Simulation summary

Calculations on monoclinic Si2GeO6 (space group C2) (biaxial ε∥ = +2.4%, (001) plane) with B3LYP yield a calculated min. direct gap of 7.160 eV.

With PBE+D3, we obtain for cubic Si3C5 (space group P-43m) (biaxial ε∥ = -0.75%, (001) plane) an average volume per atom of 9.1 Å3/atom.

With PBEsol, we obtain for monoclinic Ge3C (space group C2/m) (biaxial ε∥ = +2%, (010) plane) a density of states N(E) averaged over approximately EF ± 0.2 eV of 0.072 states/eV per atom.

Calculations on tetragonal InAlP2 (space group P-4m2) with MACE-MPA-0 (machine-learned potential) (remark: without LO-TO splitting) yield a highest phonon wavenumber at q = 0 (without LO–TO splitting) of 392 1/cm.

With PET-OMat-S (machine-learned potential), we obtain for Tl3SbCl6 (space group Fm-3m) (at 6 GPa) an average volume per atom of 29.6 Å3/atom.

With PBE, we obtain for orthorhombic BaSrZr2O6 (space group Amm2) (initial space group Amm2) an average volume per atom of 14.9 Å3/atom.

Calculations on monoclinic Na4NiPdAs4 (space group C2/m) with SCAN (remark: doubtful: it includes the strain energy of another functional's geometry) yield a ΔEf of -0.50 eV/atom.

With PBE+D3, we obtain for zinc blende MgTe a Voigt–Reuss–Hill shear modulus of 11.13 GPa, a Hill Young's modulus EH of 30.21 GPa, an elastic stiffness c44 of 15.71 GPa, a polycrystalline shear wave velocity of 1.729 km/s and a θD from the mean sound velocity of 179.1 K.

With MACE-MPA-0 (machine-learned potential), we obtain for orthorhombic ZrCo7Si8 (space group Pmmm) (remark: doubtful: it relaxed to a cell whose proportions differ from the given one's by over 8%) an average volume per atom of 11.7 Å3/atom.

With PBE, we obtain for trigonal Ta2NbMoCo8 (space group P3m1) ([0001] axis strained uniaxially by -1.6%) an a-axis length of 4.783 angstrom, a c-axis lattice parameter of 7.593 angstrom, a theoretical density of 11.29 g/cm³, a mean distance to the closest neighbouring atom of 2.473 angstrom, a minimum distance from Ta to its nearest neighbors of 2.688 angstrom and a longest Ta bond length in the first coordination shell of 2.961 angstrom.

Calculations on orthorhombic Ga2AlP3 (space group C222) with r2SCAN (remark: doubtful: it includes the strain energy of another functional's geometry) yield a ΔEf of -0.59 eV/atom.

Calculations on tetragonal MnAs2O4 (space group P42/mbc) with PBE+U yield a ΔEf of -1.76 eV/atom.